Calculated properties

Within SevenNet-0 (machine-learned potential), HfIr5Al4 (space group P4/mmm) is found to have a V/N of 14.4 Å3/atom.

Within SevenNet-l3i5 (machine-learned potential), SrHgF4 (space group P4/nmm, no. 129) (2 + 2 superlattice) is found to have a V/N of 15.9 Å3/atom.

PbMg3SeTe3 (space group Pmm2) was studied in r2SCAN+rVV10, where its V/N equals 34.6 Å3/atom.

Within DFT (PBEsol), LiPtIn2 (space group Fm-3m) is found to have a V/N of 17.3 Å3/atom.